Calculations on an ordered monolayer of the thiol C8H18S (R-SH → RS* + H*, R = octyl, H* on a surface anion) on bare monoclinic HfO2(001) (2.53 molecules per nm², 2 per cell) with rev-vdW-DF2 (remark: includes a rearrangement of the surface) yield a N_gauche in the tails of 0 per cell, a mean number of surface anchoring bonds of 1 per molecule and an average distance from the adsorbate's S to the surface Hf atoms it is bonded to of 2.49 Å.